DFT results

compound & symmetry & case & method & result \\
\hline
Eu3H & P63/mcm & - & r2SCAN meta-GGA & volume per atom 30.0 Å³/atom \\
Zr2NiAs2 & P63/mmc & - & r2SCAN meta-GGA & enthalpy of formation -1.14 eV/atom \\
TiVCu & P4/nmm & - & r2SCAN meta-GGA & density 6.42 g/cm^3; E_compound − E_competing phases -1 meV per atom; cohesive energy per atom 4.51 eV/atom; electronic density of states at the Fermi level N(E_F) 0.82 per eV per atom \\
LiSb3O8 & C2/c & (22-1) surface & r2SCAN meta-GGA & surface energy σ 1.29 J/m² \\
Cu8InGa7O16 & P1 & - & r2SCAN meta-GGA & volume per atom 12.1 Å³/atom \\
Pr2MgIr2 & Immm & - & r2SCAN meta-GGA & volume per atom 22.8 Å³/atom \\
indium tantalate & C2/m & - & r2SCAN meta-GGA & enthalpy of formation -2.58 eV/atom \\
U2PtAl3 & P63/mmc & - & r2SCAN meta-GGA & density 11.17 g/cm^3; E_compound − E_competing phases -22 meV per atom; cohesive energy per atom 5.16 eV/atom; electronic density of states at the Fermi level N(E_F) 0.90 per eV per atom \\